| compound | space group | functional | result |
|---|---|---|---|
| BaAu2GeSeS3 | P1 | r²SCAN+rVV10 | n-type DOS effective mass 0.34 m₀; N_c at 300 K 4.9e+18 cm^-3; energy separation between the two lowest conduction bands 1.48 eV; hole mass 0.51 m₀; valence-band density-of-states effective mass 0.64 m₀; valence band effective density of states N_v at 300 K 1.3e+19 cm^-3 |
| orthorhombic SnY4Te3 | No. 65 | r²SCAN+rVV10 | interband imaginary permittivity ε″ at 3 eV 6.2; interband imaginary permittivity ε″ at 5 eV 8.6 |